According to MS2, Al₄PAs₃ (space group No. 38) (in the Ga₄PAs₃ lattice) has a hole eff. mass (directional harmonic avg.) of 0.296 m₀.
At the RPBE level, beta-quartz GeO₂ (remark: doubtful) shows a hole eff. mass (directional harmonic avg.) of 3.572 m₀.
According to r²SCAN, a sheet of SnSe₂ (in-plane ε_xx = ε_yy = +3%) (remark: doubtful) has a hole eff. mass (directional harmonic avg.) of 0.432 m₀.
According to LDA, Pb₂TiZrO₆ (space group No. 123) has a hole eff. mass (directional harmonic avg.) of 0.413 m₀.
According to GFN1-xTB (tight binding), GeSi7C8 (space group P3m1) (+1.5% uniaxial strain along [0001], other dimensions held) has a hole eff. mass (directional harmonic avg.) of 0.967 m₀, an energy relative to the unstrained structure of 3.408 meV atom⁻¹ and a uniaxial stress σ (positive in tension) of 6.354 GPa.
According to GGA-PBEsol, CdZnIn₄O₈ (space group No. 216) (remark: doubtful) has a hole eff. mass (directional harmonic avg.) of 3.640 m₀.
At the LDA level, Sc3AlO6 (space group Cm) shows a hole eff. mass (directional harmonic avg.) of 2.401 m₀.
At the LDA level, Mg₄CdO₅ (space group No. 71) shows a hole eff. mass (directional harmonic avg.) of 1.700 m₀.